When barium sulfite (space group P21/m) is calculated with DFT-r2SCAN, the mean distance between the sulfur site and the 3 closest atoms is 1.533 Å. We ran DFT-r2SCAN on scandium niobium sulfide (ScNbS4) (space group P2/c) and found that its mean distance between the sulfur site and the 3 closest atoms is 2.511 Å. We ran r2SCAN+rVV10 on hafnium tungsten molybdenum sulfide (HfWMo2S8) (space group C2) and found that its mean distance between the sulfur site and the 3 closest atoms is 2.439 Å. We ran DFT-r2SCAN on nickel tungsten sulfide (NiWS4) (space group P2/c) and found that its mean distance between the sulfur site and the 3 closest atoms is 2.335 Å.